Calculated properties

## In3Ga2As3Sb2 [F222], Ge substituting for Ga, 1 in 6
SG4 results
calculated energy separation between the highest filled and lowest empty states: 0.000 eV

## strontium aluminum phosphide (SrAl2P2) [P63/mmc, #194], neutral V(P) defect, 40 atoms/cell
AM05 results
remark: doubtful: the moment doesn't fit the electron count, so bands are partly filled on this k-mesh
calculated energy separation between the highest filled and lowest empty states: 0.000 eV

## Ni3PdTiZrHfAs4 [P1, #1], Si(As) defect (5-fold site), substitution level 1/12
HSE06 results
calculated energy separation between the highest filled and lowest empty states: 0.000 eV

## H8CdCuO4Cl4 [P-1, #2]
DD-RSH-CAM results
calculated energy separation between the highest filled and lowest empty states: 6.495 eV
maximum local spin moment: 0.862 Bohr magnetons

## AlIn5As3Sb3 [Pm, #6], neutral In(As) defect (site 1 of 3), 24 atoms/cell
r²SCAN0 results
calculated energy separation between the highest filled and lowest empty states: 0.000 eV
maximum local spin moment: 0.000 Bohr magnetons

## In8P3As5 [R3m], neutral In vacancy (site 5 of 8), 48-atom cell
HSE06 results
remark: doubtful: a hybrid seldom loses a moment, so this one has probably kept a false state from its start
calculated energy separation between the highest filled and lowest empty states: 0.000 eV
total magnetic moment per cell: 0.006 Bohr magnetons
maximum local spin moment: 0.437 Bohr magnetons

## In7N2PAs4 [Imm2]
HSE06 results
calculated energy separation between the highest filled and lowest empty states: 0.046 eV

## beta-yttrium disilicate [C2/m, #12], Ru(Si) defect, 25% Ru doping
GGA-PBEsol results
calculated energy separation between the highest filled and lowest empty states: 0.964 eV

## Zn3CdSe2Te2 [Amm2, #38], neutral V(Cd) defect, 32 atoms/cell
HLE16 results
calculated energy separation between the highest filled and lowest empty states: 0.598 eV

## Nb2Mn3Ir [P63/mmc]
GGA-PBEsol results
calculated energy separation between the highest filled and lowest empty states: 0.000 eV

## TlSe-type GaInTe2, Mn(In) defect, substitution level 1/8
GGA-PBEsol results
remark: doubtful: the moment doesn't fit the electron count, so bands are partly filled on this k-mesh
calculated energy separation between the highest filled and lowest empty states: 0.000 eV

## Co3Se4O10Cl2 [C2/m], Cu substituting for Co (site 2 of 2), 1 in 6
HSE06 results
calculated energy separation between the highest filled and lowest empty states: 2.865 eV
total magnetic moment per cell: 16 Bohr magnetons
maximum local spin moment: 2.729 Bohr magnetons

## AlGa2PSb2 [P1, #1], neutral V(Ga) defect (site 3 of 4), 36 atoms/cell
vdW-DF-cx results
calculated energy separation between the highest filled and lowest empty states: 0.000 eV

## SiGe [R3, #146], neutral V(Ge) defect (site 1 of 4), 48 atoms/cell
r²SCAN results
calculated energy separation between the highest filled and lowest empty states: 0.000 eV

## rock-salt YN [Fm-3m]
LDA results
calculated energy separation between the highest filled and lowest empty states: 0.021 eV

## barium indate [Pmm2, #25], Cd(In) defect (6-fold site), 12.5% Cd doping
r²SCANh results
calculated energy separation between the highest filled and lowest empty states: 0.000 eV

## BaNi2Sn2O7 [I4/mmm], F substituting for O (6-fold site), 1 in 14
GGA-PBEsol results
remark: not the ground state; doubtful: the moment doesn't fit the electron count, so bands are partly filled on this k-mesh
calculated energy separation between the highest filled and lowest empty states: 0.000 eV

## mercury zinc selenide (HgZn2Se3) [P3m1, #156], Fe(Zn) defect (site 4 of 4), substitution level 1/12
HSE06 results
calculated energy separation between the highest filled and lowest empty states: 0.602 eV
total magnetic moment per cell: 4 Bohr magnetons
maximum local spin moment: 3.534 Bohr magnetons

## NbS2F2 [P-1, #2], neutral V(F) defect (site 1 of 2), 30 atoms/cell
HSE06+D3(BJ) results
calculated energy separation between the highest filled and lowest empty states: 1.541 eV
total magnetic moment per cell: 1 Bohr magnetons
maximum local spin moment: 0.608 Bohr magnetons

## intermetallic Cs4Au3Ag [Pmm2, #25], Pd(Ag) defect, substitution level 1/4
HSE06 results
calculated energy separation between the highest filled and lowest empty states: 0.000 eV

## In2B5N7 [Cm, #8], Si(B) defect (site 4 of 5), substitution level 1/15
r²SCAN results
calculated energy separation between the highest filled and lowest empty states: 0.000 eV

## Mg2SiO4 [Cmc21], Ru substituting for Si, 1 in 6
r²SCAN results
calculated energy separation between the highest filled and lowest empty states: 1.390 eV

## Mg4SeTe3 [R3m], As substituting for Se, 1 in 4
PBE0-1/3 results
calculated energy separation between the highest filled and lowest empty states: 2.042 eV
total magnetic moment per cell: 1 Bohr magnetons
maximum local spin moment: 0.329 Bohr magnetons

## MgCoF4 [Cmmm], O substituting for F (next to 1 Co and 2 Mg), under +1% of biaxial strain in the (001) plane ({001} on the underlying tetragonal axes), 6.25% O
HISS results
calculated energy separation between the highest filled and lowest empty states: 3.520 eV
total magnetic moment per cell: 13 Bohr magnetons